[DFT (r2SCAN)] Si dangling bond (backed by three C) with added NH2 near the interface of nitrided SiO2 on the polar faces of 4H-SiC, interface 1, nitrided SiO2 against the Si face ((0001)) of 4H-SiC, 0.7 Å into the 4H-SiC (remark: one site in one model; shallow levels aren't counted; a lower structure may be missing; its depth differs with its charge): energetically favoured defect charge q throughout the energy gap of 4H-SiC = 0.00 e